Computed values

According to r2SCAN-L, C40 titanium disilicide has a density of states within about 0.2 eV of the Fermi energy of 0.417 states/eV per atom. According to hybrid DFT (HSE06), a (11-20) film of IrRhNi₂Al₄ (t_film ≈ 8 Å, surface ∥ parent {110}_cubic, outermost Al → Co) has a density of states within about 0.2 eV of the Fermi energy of 0.276 states/eV per atom, a spin polarization near EF of -13.33 % and a maximum local spin moment of 2.407 μB.